We ran rVV10 on NiGa2S4 (space group C2/m) and found that its energy of formation is -0.67 eV per atom.
When monoclinic Na1 S2 Se1 Tl1 (space group Cc) is calculated with r²SCAN, the energy of formation is -0.52 eV per atom.
When PdNiGe (space group P4/nmm) is calculated with GGA-PBEsol, the energy of formation is -0.51 eV per atom.
When rhombohedral ordered Mg₀.₂₅Zn₀.₇₅S₀.₅Te₀.₅ (space group R3m) is calculated with r2SCAN+SOC (remark: doubtful: it includes the strain energy of another functional's geometry), the energy of formation is -0.88 eV per atom.
We ran r²SCAN on YNbSe4 (space group C2/c) and found that its energy of formation is -1.30 eV per atom.
When tetragonal Sn1 Te1 Tl2 (space group I4̄2d) is calculated with SevenNet-0 (machine-learned potential), the energy of formation is -0.01 eV per atom.
We ran PET-OMat-S (machine-learned potential) on trigonal Ge3 Si1 Sn2 (space group P3m1) and found that its energy of formation is 0.09 eV per atom.
We ran PET-OMat-S (machine-learned potential) on hexagonal Ge1 Na1 P1 (space group P6₃mc) and found that its energy of formation is -0.30 eV per atom.
We ran PET-MAD-S 1.6 (machine-learned potential) on orthorhombic Hg1 Pb2 S3 (space group Cmcm) and found that its energy of formation is -0.49 eV per atom.
When monoclinic ordered TaGe₀.₅Si₁.₅ (space group Cm) is calculated with TM (remark: doubtful: it includes the strain energy of another functional's geometry), the energy of formation is -0.52 eV per atom.
When rhombohedral cadmium cyanamide (CdCN₂) (space group R3̄m) is calculated with r²SCAN, the energy of formation is 1.95 eV per atom.
When rhombohedral Au2 Pt3 (space group R3̄m) is calculated with BEEF-vdW, the energy of formation is 0.04 eV per atom.
We ran revTPSS on HfNbCN (space group P-6m2) (remark: doubtful: it includes the strain energy of another functional's geometry) and found that its energy of formation is -1.18 eV per atom.
We ran r²SCAN on orthorhombic Ba5 O1 Se4 (space group Immm) and found that its energy of formation is -2.36 eV per atom.
We ran HSE on tetragonal Cu2 Ge1 Mg1 Te4 (space group I4̄2m) and found that its energy of formation is -0.40 eV per atom.
When rhombohedral O3 Ti1 (space group R3̄m) is calculated with vdW-DF (remark: doubtful: it includes the strain energy of another functional's geometry), the energy of formation is -1.98 eV per atom.
When triclinic Ag1 Cd2 Cu1 Ga2 Se6 (space group P1) is calculated with WC (remark: doubtful: it includes the strain energy of another functional's geometry), the energy of formation is -0.45 eV per atom.
We ran r2SCAN+D3(BJ) on orthorhombic Au1 In4 Sb5 (space group Imm2) (remark: doubtful: it includes the strain energy of another functional's geometry) and found that its energy of formation is -0.09 eV per atom.
When cubic Au4 In3 Sn1 (space group Im3̄m) is calculated with LDA (remark: doubtful: it includes the strain energy of another functional's geometry), the energy of formation is -0.05 eV per atom.
We ran r2SCAN+rVV10 on rhombohedral ordered CoPSe₀.₂₅S₀.₇₅ (space group R3) and found that its energy of formation is -0.62 eV per atom.
When tetragonal Cd1 N2 Si1 (space group I4̄m2) is calculated with r²SCAN, the energy of formation is 0.43 eV per atom.
We ran PET-MAD-S 1.6+D3(BJ) (machine-learned potential) on rhombohedral ordered GaTe₀.₅Se₀.₂₅S₀.₂₅ (space group R3m) and found that its energy of formation is -0.55 eV per atom.
When tetragonal Au1 Cu5 In2 (space group I4/mmm) is calculated with MACE-MPA-0 (machine-learned potential), the energy of formation is 0.00 eV per atom.
We ran HSE06+D3(BJ) on monoclinic Mo1 Re2 S3 Se2 Te1 (space group Cm) and found that its energy of formation is -0.51 eV per atom.
When tetragonal Ba2 Nb1 O4 (space group I4/mmm) is calculated with r2SCAN+rVV10, the energy of formation is -3.09 eV per atom.
We ran WC on tetragonal Ag1 Ba2 N1 Ni1 (space group P4/mmm) and found that its energy of formation is -0.50 eV per atom.
We ran optB88-vdW on GeSb3 (space group R-3m) and found that its energy of formation is 0.08 eV per atom.
We ran PET-OMat-S (machine-learned potential) on tetragonal Al4 Cu1 Ir2 Ru1 (space group P4mm) and found that its energy of formation is -0.73 eV per atom.
When trigonal B1 In2 P2 Sb1 (space group P3m1) is calculated with MS-B86bl, the energy of formation is 0.36 eV per atom.
We ran vdW-DF-cx on orthorhombic Au1 Mo1 (space group Pmmn) and found that its energy of formation is 0.18 eV per atom.
We ran PET-MAD-S 1.6+D3(BJ) (machine-learned potential) on cubic Cs1 Fr1 I6 K1 La1 (space group F4̄3m) and found that its energy of formation is -1.96 eV per atom.
When tetragonal ordered Zr₀.₅Ti₂.₅ZnIn₂ (space group I4mm) is calculated with BEEF-vdW, the energy of formation is -0.14 eV per atom.